Within RPBE, a single Sb atom adsorbed on Re(0001) (remark: the same calculation in r2SCAN+rVV10 missed its lab check on barriers) is found to have a hopping diffusion barrier in the easiest direction of 0.118 eV. a single Mg adatom on Zn(0001) was studied in RPBE (remark: the same calculation in r2SCAN+rVV10 missed its lab check on barriers), where its hopping diffusion barrier in the easiest direction equals 0.007 eV. Within r2SCAN+rVV10, a single Fe atom adsorbed on Hf(0001) (remark: this method missed its lab check on barriers; the search for paths was incomplete; the adatom is metastable, as it's lower once it enters or rearranges the surface; functionals disagree on its spin; the slab's magnetism may be an artefact) is found to have a hopping diffusion barrier in the easiest direction of 0.083 eV. a single W adatom on the Cu(111) surface alloy with 25 at.% Co in the outermost layer was studied in r2SCAN+rVV10 (remark: not checked against measurements; the adatom is metastable, as it's lower once it enters or rearranges the surface; the added element's arrangement is assumed), where its hopping diffusion barrier in the easiest direction equals 1.014 eV and its barrier for exchange with a surface atom equals 1.042 eV. a single Y adatom on diamond(111) with one H on each top C atom was studied in GGA-PBEsol (remark: the same calculation in r2SCAN+rVV10 missed its lab check on barriers), where its hopping diffusion barrier in the easiest direction equals 0.002 eV. a single W adatom on the Ta(110) surface alloy with 25 at.% Ir in the outermost layer was studied in r2SCAN+rVV10 (remark: not checked against measurements; the added element's arrangement is assumed), where its hopping diffusion barrier in the easiest direction equals 1.931 eV and its barrier for exchange with a surface atom equals 1.296 eV. a single S adatom on bare AlN(10-10) was studied in GGA-PBEsol (remark: the same calculation in r2SCAN+rVV10 missed its lab check on barriers; assumes that the spin changes freely along the path), where its hopping diffusion barrier in the easiest direction equals 1.558 eV and its hopping diffusion barrier in the second easiest direction equals 1.874 eV. Within rev-vdW-DF2, a single Hf atom adsorbed on clean GaN(10-10) (remark: the same calculation in r2SCAN+rVV10 missed its lab check on barriers; the adatom is metastable, as it's lower once it enters or rearranges the surface; it may sink or react before it hops; assumes that the spin changes freely along the path) is found to have a hopping diffusion barrier in the easiest direction of 1.677 eV and a hopping diffusion barrier in the second easiest direction of 4.231 eV.